Q: What does PET-OMat-S (machine-learned potential) give for Hf2Ti4AuSb (Pm)?
A: The min. optical phonon freq. at Γ (imag. as negative) is 85.23 cm-1.

Q: What does DFT (r2SCAN) give for Pu4As3P (Pm-3m) ((001) plane strained biaxially by +1%)?
A: The cell volume per atom is 25.7 Å³/atom.

Q: What does DFT (r2SCAN) give for Fe9Co2Ni (P4/mmm)?
A: The elastic stiffness coefficient c13 is 138.1 GPa, the elastic stiffness coefficient c33 is 282.2 GPa, the elastic stiffness coefficient c44 is 130.3 GPa, the largest single-site spin moment (m_max) is 2.954 μ_B, the Poisson's ratio (Voigt–Reuss–Hill average) is 0.271 and the longitudinal sound speed in the polycrystalline material is 6.255 km s⁻¹.

Task: estimate the DFT (r2SCAN) result for Sc2FeAl4Si2 (I4/mmm).
Answer: cell volume per atom 16.5 Å³/atom

Task: estimate the DFT (PBEsol) result for Ru3Cu2Al5 (P2/m).
Answer: heat of formation -0.57 eV/atom

Task: estimate the DFT (r2SCAN) result for Zr2MnIr2NiAl2 (Fmm2).
Answer: mass per unit volume 10.22 g/cc, average nearest-neighbor distance 2.625 Å, unit-cell parameter a 8.609 Å, b-axis length 8.740 Å, c-axis lattice parameter 12.69 Å and Ni-site bond length averaged over the 14 nearest neighbours 2.870 Å

Q: What does DFT (PBEsol) give for MnGaGe (P4/nmm) ((001) plane strained biaxially by +2%)?
A: The net magnetization is 0.55 μB per atom.
Measurements on unstrained MnGaGe (Cu2Sb type, P4/nmm) find a saturation moment per atom of 0.553 μB.

Task: estimate the rev-vdW-DF2 result for orthorhombic I (Cmce).
Answer: CBM effective mass 0.76 m_e

Q: What does HISS give for C34H44 (P-1) (at 4.5 GPa)?
A: The calculated VBM–CBM gap is 1.97 eV.

Q: What does PBEsol+SOC give for MgYAu2 (P63/mmc)?
A: The DOS near E_F (about ±0.2 eV) is 0.620 states/eV per atom.

Q: What does hybrid DFT (HSE06) give for LaSiNbO6 (P-31c)?
A: The K_0 is 168 GPa.

Q: What does DFT (PBEsol) give for SmNaO2 (R-3m)?
A: The heat of formation is -2.40 eV/atom.